1. LiSr3Be3(BO3)3F4 (R3m): r2SCAN B 2p electron count per atom (filled states) 1.1, normalized first moment of the occupied B 2p projected density of states about the VBM -4.30 eV, O 2p electron count per atom (filled states) 5.0, normalized first moment of the occupied O 2p projected density of states about the VBM -2.59 eV, F 2p electron count per atom (filled states) 5.7, normalized first moment of the occupied F 2p projected density of states about the VBM -3.71 eV
2. Ag5Br6 (C2/m): r2SCAN+rVV10 Ag 4d electron count per atom (filled states) 9.9, DOS-weighted average of E − EF over occupied Ag 4d states -2.77 eV, Br 4p electron count per atom (filled states) 5.5, DOS-weighted average of E − EF over occupied Br 4p states -2.83 eV
3. LiTlF4 (I41/a): r2SCAN Tl 6s electron count per atom (filled states) 0.6, normalized first moment of the occupied Tl 6s projected density of states about the VBM -4.26 eV, Tl 6p electron count per atom (filled states) 0.5, normalized first moment of the occupied Tl 6p projected density of states about the VBM -2.26 eV, F 2p electron count per atom (filled states) 5.6, normalized first moment of the occupied F 2p projected density of states about the VBM -1.15 eV
4. ordered Zn2In0.5Ga0.5 (F-43m): r2SCAN Zn 3d electron count per atom (filled states) 10, DOS-weighted average of E − EF over occupied Zn 3d states -8.06 eV, In 5s electron count per atom (filled states) 1.5, DOS-weighted average of E − EF over occupied In 5s states -5.30 eV, In 5p electron count per atom (filled states) 2.7, DOS-weighted average of E − EF over occupied In 5p states -4.20 eV
5. Sc2Ti2CSb2 (I4/mmm): r2SCAN Sc 3d electron count per atom (filled states) 2.0, DOS-weighted average of E − EF over occupied Sc 3d states -2.31 eV, Ti 3d electron count per atom (filled states) 2.9, DOS-weighted average of E − EF over occupied Ti 3d states -2.32 eV, C 2p electron count per atom (filled states) 3.4, DOS-weighted average of E − EF over occupied C 2p states -3.65 eV
6. Fr2TiTe3 (Cmcm): r2SCAN+rVV10 Ti 3d electron count per atom (filled states) 2.7, normalized first moment of the occupied Ti 3d projected density of states about the VBM -1.89 eV, Te 5s electron count per atom (filled states) 1.8, normalized first moment of the occupied Te 5s projected density of states about the VBM -10.42 eV, Te 5p electron count per atom (filled states) 4.8, normalized first moment of the occupied Te 5p projected density of states about the VBM -1.83 eV
7. AgTeO4 (Cccm): r2SCAN Ag 4d electron count per atom (filled states) 9.4, normalized first moment of the occupied Ag 4d projected density of states about the VBM -3.11 eV, Te 5s electron count per atom (filled states) 0.8, normalized first moment of the occupied Te 5s projected density of states about the VBM -10.74 eV, Te 5p electron count per atom (filled states) 1.3, normalized first moment of the occupied Te 5p projected density of states about the VBM -6.53 eV
8. Fe4Sb3 (C2/m): r2SCAN Fe 3d electron count per atom (filled states) 6.8, DOS-weighted average of E − EF over occupied Fe 3d states -2.78 eV, Sb 5s electron count per atom (filled states) 1.7, DOS-weighted average of E − EF over occupied Sb 5s states -9.86 eV, Sb 5p electron count per atom (filled states) 3.7, DOS-weighted average of E − EF over occupied Sb 5p states -3.73 eV
9. quadruple perovskite YbCu3Mn4O12: r2SCAN+U Yb 5d electron count per atom (filled states) 1.0, DOS-weighted average of E − EF over occupied Yb 5d states -4.57 eV, Yb 4f electron count per atom (filled states) 13.2, DOS-weighted average of E − EF over occupied Yb 4f states -1.74 eV, Cu 3d electron count per atom (filled states) 9.2, DOS-weighted average of E − EF over occupied Cu 3d states -4.31 eV
10. Cs2LiCr(CN)6 (P21/c): r2SCAN N 2p electron count per atom (filled states) 3.6, normalized first moment of the occupied N 2p projected density of states about the VBM -2.35 eV
11. La2Ir2Au (Immm): r2SCAN Au 5d electron count per atom (filled states) 9.6, DOS-weighted average of E − EF over occupied Au 5d states -4.99 eV
12. Sn4(PO4)3 (R3c): r2SCAN Sn 5s electron count per atom (filled states) 1.5, DOS-weighted average of E − EF over occupied Sn 5s states -3.94 eV, Sn 5p electron count per atom (filled states) 1.2, DOS-weighted average of E − EF over occupied Sn 5p states -3.39 eV, P 3p electron count per atom (filled states) 1.0, DOS-weighted average of E − EF over occupied P 3p states -5.93 eV
13. Ca2GaAlO5 (Cmc21): r2SCAN Ga 4s electron count per atom (filled states) 0.6, normalized first moment of the occupied Ga 4s projected density of states about the VBM -5.48 eV, Ga 4p electron count per atom (filled states) 0.8, normalized first moment of the occupied Ga 4p projected density of states about the VBM -3.20 eV, Al 3p electron count per atom (filled states) 0.7, normalized first moment of the occupied Al 3p projected density of states about the VBM -3.52 eV
14. Sc2IrIn8 (P4/mmm): r2SCAN Sc 3d electron count per atom (filled states) 2.0, DOS-weighted average of E − EF over occupied Sc 3d states -1.84 eV, Ir 5d electron count per atom (filled states) 8.2, DOS-weighted average of E − EF over occupied Ir 5d states -2.83 eV, In 5s electron count per atom (filled states) 1.1, DOS-weighted average of E − EF over occupied In 5s states -5.97 eV
15. Sc8C3ON3 (R-3m): r2SCAN N 2p electron count per atom (filled states) 4.3, DOS-weighted average of E − EF over occupied N 2p states -2.87 eV
16. Rb2EuGaSi4O12 (C2/c): r2SCAN O 2p electron count per atom (filled states) 5.1, normalized first moment of the occupied O 2p projected density of states about the VBM -2.98 eV
17. ordered In0.5Al0.5F3 (P-31c): r2SCAN In 5s electron count per atom (filled states) 0.4, normalized first moment of the occupied In 5s projected density of states about the VBM -4.51 eV, In 5p electron count per atom (filled states) 0.5, normalized first moment of the occupied In 5p projected density of states about the VBM -2.74 eV, Al 3p electron count per atom (filled states) 0.5, normalized first moment of the occupied Al 3p projected density of states about the VBM -2.85 eV
18. SrLa12Co6 (Im-3): r2SCAN La 5d electron count per atom (filled states) 2.3, DOS-weighted average of E − EF over occupied La 5d states -1.42 eV, La 4f electron count per atom (filled states) 0.2, DOS-weighted average of E − EF over occupied La 4f states -1.25 eV, Co 3d electron count per atom (filled states) 7.9, DOS-weighted average of E − EF over occupied Co 3d states -1.70 eV
19. La2Pd2Pt5Sb (P4/mbm): r2SCAN La 5d electron count per atom (filled states) 2.1, DOS-weighted average of E − EF over occupied La 5d states -3.64 eV, La 4f electron count per atom (filled states) 0.3, DOS-weighted average of E − EF over occupied La 4f states -2.65 eV, Pd 4d electron count per atom (filled states) 9.2, DOS-weighted average of E − EF over occupied Pd 4d states -3.52 eV
20. Sm3Pt7Sb4 (C2/m): r2SCAN Sb 5p electron count per atom (filled states) 3.4, DOS-weighted average of E − EF over occupied Sb 5p states -4.11 eV
21. HfPt9In2 (P4/mmm): r2SCAN Hf 5d electron count per atom (filled states) 2.9, DOS-weighted average of E − EF over occupied Hf 5d states -3.75 eV, Pt 5d electron count per atom (filled states) 9.0, DOS-weighted average of E − EF over occupied Pt 5d states -3.28 eV, In 5s electron count per atom (filled states) 1.2, DOS-weighted average of E − EF over occupied In 5s states -6.27 eV
22. Rb2ScPu3O12 (C2/m): r2SCAN+U Rb 4p electron count per atom (filled states) 6.0, normalized first moment of the occupied Rb 4p projected density of states about the VBM -9.90 eV, Sc 3d electron count per atom (filled states) 1.1, normalized first moment of the occupied Sc 3d projected density of states about the VBM -3.39 eV, Pu 6d electron count per atom (filled states) 1.6, normalized first moment of the occupied Pu 6d projected density of states about the VBM -3.68 eV
23. Y2ZrNbN4 (P2/m): r2SCAN Y 4d electron count per atom (filled states) 1.6, DOS-weighted average of E − EF over occupied Y 4d states -4.03 eV, Zr 4d electron count per atom (filled states) 2.3, DOS-weighted average of E − EF over occupied Zr 4d states -4.31 eV, Nb 4d electron count per atom (filled states) 3.3, DOS-weighted average of E − EF over occupied Nb 4d states -3.81 eV
24. Zr2WAl3 (R-3m): r2SCAN Zr 4d electron count per atom (filled states) 3.0, DOS-weighted average of E − EF over occupied Zr 4d states -1.71 eV, W 5d electron count per atom (filled states) 5.2, DOS-weighted average of E − EF over occupied W 5d states -1.99 eV, Al 3p electron count per atom (filled states) 2.3, DOS-weighted average of E − EF over occupied Al 3p states -3.26 eV